At the PBEsol on HSE06 geometries level, Y on Al's site next to Zn on Al's site in wurtzite AlN (space group P63mc) (charge 0, spin 1/2, about Cs symmetry, nucleus: N with 4 Al at 1.89 to 1.90 Å, 2.99 Å from the atom with the most spin, mean of 2 alike) shows an isotropic ¹⁴N hyperfine coupling a of 1.00 MHz, an axial ¹⁴N hyperfine coupling b (A∥ = a + 2b) of 1.19 MHz, a quadrupole coupling eQVzz/h of ¹⁴N of -0.13 MHz and a net spin on the atom (in its Voronoi cell) of 0.022 electrons.
At the PBEsol on HSE06 geometries level, Si on B's site next to a vacancy of B in BN (space group F-43m) (charge -1, spin 1/2, about Cs symmetry, nucleus: N with 3 B at 1.47 to 1.48 Å, 2.8 Å from the atom with the most spin, mean of 2 alike) shows an isotropic ¹⁴N hyperfine coupling a of 7.87 MHz, an axial ¹⁴N hyperfine coupling b (A∥ = a + 2b) of 4.62 MHz, a quadrupole coupling eQVzz/h of ¹⁴N of -2.38 MHz and a net spin on the atom (in its Voronoi cell) of 0.090 electrons.
At the HSE level, a Rh-for-Ga substitution in hexagonal GaN (charge +1, spin 1/2, about C1 symmetry, nucleus: N with 3 Ga at 1.94 to 1.99 Å and 1 Rh at 1.98 Å, 1.98 Å from the atom with the most spin) shows an isotropic ¹⁴N hyperfine coupling a of 17.3 MHz, an axial ¹⁴N hyperfine coupling b (A∥ = a + 2b) of 7.28 MHz, a quadrupole coupling eQVzz/h of ¹⁴N of 1.54 MHz, a field-gradient asymmetry η of 0.19, a net spin on the atom (in its Voronoi cell) of 0.128 electrons and a net s spin on the atom (in its PAW sphere) of 0.007 electrons.
According to DD-PBE0 on HSE06 geometries, the complex formed by a C-for-N substitution and a Si-on-N antisite in beta-Si3N4 (charge +1, spin 1/2, on the N site with 3 Si at a mean 1.73 Å and the N site with 3 Si at a mean 1.73 Å, about C1 symmetry, nucleus: N with 3 Si at 1.69 to 1.75 Å, 3.04 Å from the atom with the most spin) (remark: this charge is never the stable one) has an isotropic ¹⁴N hyperfine coupling a of 19.0 MHz, an axial ¹⁴N hyperfine coupling b (A∥ = a + 2b) of 4.99 MHz, a quadrupole coupling eQVzz/h of ¹⁴N of -1.76 MHz and a net spin on the atom (in its Voronoi cell) of 0.091 electrons.